CsMnCrF6 in Imma was studied in PBE+U, where its maximum local spin moment equals 4.670 μ_B.
Within GFN1-xTB (tight binding), fcc Pd is found to have a G_Hill of 8.20 GPa, a modulus of elasticity (Hill average) of 24.15 GPa, an elastic constant C11 of 151.1 GPa, an elastic constant C12 of 148.8 GPa, an elastic constant C44 of 21.95 GPa and a Poisson's ratio from the Hill-averaged bulk and shear moduli of 0.473. When it is measured, the shear modulus is 43.5 GPa (fcc), the Young's modulus is 124 GPa (fcc), the C11 is 222.13 GPa (single crystal, 293 K, ultrasonic), the C12 is 176.04 GPa (fcc, single crystal, 300 K, adiabatic), the C44 is 71.6 GPa (fcc) and the Poisson's ratio is 0.39 (296 K, annealed).
monoclinic Ge2ZrTiO8 in P2 ((001) in-plane biaxial strain of +1.5%) was studied in rigid-ion Morse (force field), where its E(ε) − E(0) equals 5.480 meV/atom and its mean in-plane stress σ∥ (positive = tensile) equals 5.029 GPa.
trigonal HfTi2N3 in P-3m1 ((11-20) in-plane biaxial strain of +0.8%) was studied in MACE-MPA-0 (machine-learned potential), where its E(ε) − E(0) equals 1.984 meV/atom and its mean in-plane stress σ∥ (positive = tensile) equals 3.804 GPa.